Simulation summary

crystal	symmetry	method	largest spin magnetic moment in an atom-centered sphere [Bohr magnetons]
Cu$_{2}$Ti$_{3}$O$_{8}$	No. 12	r²SCAN	0.66